Computed values

1. SrMg2Au2In (space group P-3m1): r²SCAN imaginary dielectric function ε2 (interband only) at 3 eV 7.4, imaginary dielectric function ε2 (interband only) at 5 eV 3.9
2. La4SiPS2 (space group P2/m): r²SCAN+rVV10 imaginary dielectric function ε2 (interband only) at 0.5 eV 2.0, imaginary dielectric function ε2 (interband only) at 0.75 eV 2.1, imaginary dielectric function ε2 (interband only) at 1 eV 4.5, imaginary dielectric function ε2 (interband only) at 1.25 eV 7.6, imaginary dielectric function ε2 (interband only) at 1.5 eV 7.5, imaginary dielectric function ε2 (interband only) at 2 eV 5.5